Computed values

* tetragonal AuAg9In2 (P4/mmm), (100) biaxial strain, ε∥ = +2.4%, ε⊥ = 0: DFT-LDA (remark: doubtful) DOS near EF (about ±0.4 eV) 0.260 states/eV per atom
* orthorhombic Ti3MoSi4 (Pmmm), -1.5% equibiaxial strain in (010): PET-OMat-S (machine-learned potential) V/N 14.4 A^3/atom
* rhombohedral ordered AgTa0.5Nb0.5O3 (R3): MACE-MPA-0 (machine-learned potential) Voigt–Reuss–Hill shear modulus 39.02 GPa, E_Hill 105.9 GPa, elastic tensor component C11 201.8 GPa, elastic tensor component C12 103.2 GPa, elastic tensor component C13 82.58 GPa, elastic tensor component C33 176.8 GPa
* tetragonal MgMnSe2 (I41/amd): GGA-PBE (remark: doubtful) mh* (harmonic average over directions) 0.559 mₑ
* tetragonal ordered SrZr0.5Hf0.5O3 (P4/mmm), in the Sr2ZrTiO6 lattice: GGA-PBE calculated Eg^dir 3.759 eV
* monoclinic In4GeO8 (C2/m): DFT-LDA V/N 12.9 A^3/atom
* AuInSn3 (Cc): revPBE DOS near EF (about ±0.2 eV) 0.381 states/eV per atom
* rutile GeO2 (P42/mnm), +1.5% uniaxial strain along [110], other dimensions held: PET-OMat-S (machine-learned potential) lowest zone-center optical phonon frequency (negative if imaginary) 109.9 cm⁻¹
* trigonal ordered NbSe1.5Te0.5 (P-3m1), P-3m1 configuration, 5% heteroatomic pairs: PBE+D3(BJ) (remark: doubtful) DOS near EF (about ±0.4 eV) 0.749 states/eV per atom
* hexagonal YV6Sn6 (P6/mmm): GGA-PBE enthalpy of formation -0.23 eV per atom
* hexagonal TiMoN2 (P-6m2), -3% equibiaxial strain in (10-10): GGA-PBEsol calculated energy band gap 0.00 eV
* In2Al4NAs5 (P3m1): PET-MAD-S 1.6 (machine-learned potential) Voigt–Reuss–Hill shear modulus 37.25 GPa, E_Hill 95.35 GPa, elastic tensor component C11 124.7 GPa, elastic tensor component C12 48.28 GPa, elastic tensor component C13 38.41 GPa, elastic tensor component C33 150.8 GPa
* tetragonal MnPtAgPb (P4/nmm): GGA-PBEsol V/N 17.9 A^3/atom
* rhombohedral ordered Mg0.6Zn0.4O (R-3m), +3% [0001] uniaxial strain: PBE+D3(BJ) calculated energy band gap 2.08 eV
* w-BN (P63mc), +3% [11-20] uniaxial strain, lateral dimensions fixed: HSE06@PBE calculated energy band gap 6.59 eV [expt.: unstrained BN (hexagonal, P63/mmc): band gap = 6.4 eV (approximate)]
* trigonal Ga2AlSbAs2 (P3m1), -2% [11-20] uniaxial strain: PET-OMat-S+D3(BJ) (machine-learned potential) (remark: without LO-TO splitting) top zone-centre optical mode 366 cm⁻¹
* In2GaAs3 (P3m1), P3m1 order with 33% unlike pairs: PET-OMat-S (machine-learned potential) enthalpy of formation -0.24 eV per atom
* TaNb3C4 (C2/m), at 4.5 GPa: GGA-PBE DOS near EF (about ±0.2 eV) 0.356 states/eV per atom
* TiSi2O6 (C222), +1% uniaxial strain along [100]: GGA-PBEsol elastic strain energy 0.497 meV per atom, uniaxial stress σ (positive in tension) 1.061 GPa
* tetragonal PbZnCdSn2S5 (I4mm): GGA-PBE electronic DOS g(EF) 0.021 states/eV per atom
* Hf2N2O (Cmc21): SevenNet-0 (machine-learned potential) V/N 20.3 A^3/atom
* zinc blende BeTe: GGA-PBE conduction-band effective mass 0.36 mₑ
* beta-BeO, (001) biaxial strain, ε∥ = +2%, ε⊥ = 0: r²SCAN lowest zone-center optical phonon frequency (negative if imaginary) 200.0 cm⁻¹, ε∞ (isotropic average) 2.883 [expt.: unstrained BeO (alpha, P63mc): electronic permittivity = 3 (300 K, approximate)]
* TaZr3Si3Ge (Pm): PET-MAD-S 1.6 (machine-learned potential) (remark: without LO-TO splitting) top zone-centre optical mode 414 cm⁻¹
* tetragonal NbCl5 (I4/m): r²SCAN+D3(BJ) conduction-band effective mass 1.35 mₑ
* rhombohedral ordered Mg0.2Zn0.8S (R3m), (0001) biaxial strain, ε∥ = +1.5%, ε⊥ = 0: PBE+D3(BJ) calculated energy band gap 2.00 eV
* VSe (P63/mmc), on the lattice of VS: GGA-PBE DOS near EF (about ±0.2 eV) 0.698 states/eV per atom, average Fermi velocity 3.647 10⁵ m/s
* monoclinic NiCu2Al (P2/m): revTPSS V/N 11.6 A^3/atom
* orthorhombic BiSeBr (Pnma), +1.6% [100] uniaxial strain: PET-OMat-S+D3(BJ) (machine-learned potential) V/N 29.3 A^3/atom
* tetragonal PbTiO3 (P4mm), +0.8% [001] uniaxial strain: GW (G0W0@PBE) (remark: doubtful: the step to a band edge, which was taken from another method's bands, may not hold here) calculated energy band gap 3.81 eV
* monoclinic ordered Cd0.25Zn0.75Te (Cm), (001) biaxial strain, ε∥ = -2.25%, ε⊥ = 0: GGA-PBEsol mh* (harmonic average over directions) 0.189 mₑ, elastic strain energy 11.33 meV per atom, average of the two in-plane principal stresses (tension taken as positive) -2.718 GPa
* Hg2Zn3S4Se (R3m): GGA-PBEsol V/N 22.2 A^3/atom